Simulation summary

Q: What does SevenNet-0 (machine-learned potential) give for YFeOSe2 [C2/m]?
A: The bulk modulus B_0 is 90 GPa.

Task: estimate the GGA-PBEsol result for NiPt5Cu4Ga2 [C2/m].
Answer: bulk modulus B_0 216 GPa

Task: estimate the GGA-PBEsol result for ZnHg2SeTe2 [P3m1].
Answer: bulk modulus B_0 47 GPa

Task: estimate the GGA-PBEsol result for Cu2B2STeSe2 [C2].
Answer: bulk modulus B_0 100 GPa

Task: estimate the MACE-MPA-0 (machine-learned potential) result for Ta4Nb4Ni3Pd [I4mm].
Answer: bulk modulus B_0 193 GPa

Task: estimate the GGA-PBEsol result for BaLaCu4 [P6/mmm].
Answer: bulk modulus B_0 56 GPa

Task: estimate the SevenNet-0 (machine-learned potential) result for Ta2WIr [Fm-3m].
Answer: bulk modulus B_0 261 GPa

Q: What does MACE-MPA-0 (machine-learned potential) give for Sr4MgAg [P4/mmm]?
A: The bulk modulus B_0 is 18 GPa.

Q: What does GGA-PBEsol give for Zr3TiSi4 [Cm] (remark: doubtful: it relaxed to a cell whose proportions differ from the given one's by over 8%)?
A: The bulk modulus B_0 is 151 GPa.

Task: estimate the HSE result for NaLiSn2I6 [R3].
Answer: bulk modulus B_0 8 GPa

Q: What does HSE give for Y2ZrC3 [I4/mmm]?
A: The bulk modulus B_0 is 153 GPa.

Q: What does GGA-PBEsol give for KLi2SbSe2S2 [Fmm2]?
A: The bulk modulus B_0 is 24 GPa.